Crystal	Symmetry	Method	Extinction coefficient k of the film at 365 nm	Film refractive index at 365 nm
tetragonal Mo5As4	I4/m	r2SCAN, with independent particles	2.88	3.20
hexagonal Ir2CrTiB2	P-62m	r2SCAN, with independent particles	3.25	3.21
Sr4Zn3Si5	P-6m2	r2SCAN, with independent particles	2.17	2.49
orthorhombic PuBaO3	Pnma	r2SCAN with the gap of HSE06, with independent particles	0.45	2.44
orthorhombic TlPd2Sc2	Cmmm	r2SCAN, with independent particles	2.59	2.54
tetragonal Fe5GeB2	I4/mcm	r2SCAN, with independent particles	2.30	2.48
orthorhombic GaPt5Mn2	Cmmm	r2SCAN, with independent particles	2.93	2.27
tetragonal Pd6MnMg2	P42/mnm	r2SCAN, with independent particles	2.57	1.82
cubic PtNi4Zr	F-43m	r2SCAN, with independent particles	3.02	2.80
cubic Sr3Na	Pm-3m	r2SCAN, with independent particles	1.42	0.55
Cu2SiTe2Se	Imm2	r2SCAN+rVV10, with independent particles	1.62	3.37
cubic Au6Ca2Si	Fm-3m	r2SCAN, with independent particles	2.08	0.95
monoclinic IrSc3Si3	C2/m	r2SCAN, with independent particles	2.34	2.65
rhombohedral HfZnO3	R-3c	r2SCAN with the gap of HSE06, with independent particles	0.00	2.11
orthorhombic Sc4BS3	Cmmm	r2SCAN, with independent particles	1.07	2.33
rhombohedral Y4SbTe3	R-3m	r2SCAN, with independent particles	1.09	2.62
monoclinic Zr2La2O7	C2/m	r2SCAN with the gap of HSE06, with independent particles	0.00	1.94
monoclinic Zr2Sc2O7	C2/m	r2SCAN with the gap of HSE06, with independent particles	0.00	2.01
tetragonal Si3C	P-4m2	r2SCAN, with independent particles	1.12	4.40
pyrochlore Pt2Y2O7	-	r2SCAN with the gap of HSE06, with independent particles	0.00	2.69
K2NiF4-type FeSr2O4	-	r2SCAN, with independent particles	1.25	1.54
monoclinic GaZnCuSe3	Cm	r2SCAN+rVV10 with the gap of HSE06, with independent particles	0.71	3.11
tetragonal V2ScO4	I41/amd	r2SCAN+U with the gap of HSE06, with independent particles	0.32	2.36
orthorhombic CuGd2RbSe4	Cmcm	r2SCAN with the gap of HSE06, with independent particles	0.55	3.20